Calculated properties

compound, system, method, remark, result
bare monoclinic ZrO2(-111), "ligand transfer O* + COCl2 → O-COCl* + Cl*, which hands Cl to a top Zr atom (originally bonded to 6 O), 1.33 nm² cell", r2SCAN+rVV10, not checked against measurements, adsorption energy before reaction (negative if bound) -0.88 eV; reaction energy (from the separated reactants to the product) -2.94 eV
a-GaZnO (Ga:Zn = 1:2), "O atom (bonded to 1 Ga and 3 Zn; 3.46 Å from the defect) (the lower in shift of 2 such) at an O vacancy holding two H (charge +2; as one H on metal and a hydroxyl; the missing O was bonded to 2 Ga and 1 Zn; nearest metals Ga at 1.9 Å, Ga at 1.9 Å, Ga at 2.9 Å, Zn at 3.0 Å and Zn at 3.3 Å)", r²SCAN, "not checked against measurements; a learned potential made the glass; without the cell's charged background, about 0.2 eV higher per unit of positive charge; with the core hole its sign may differ", initial-state O 1s binding-energy shift (relative to its element's mean in the defect-free film) 0.34 eV; initial-state O 1s binding-energy shift (relative to the same atom without the defect) 0.04 eV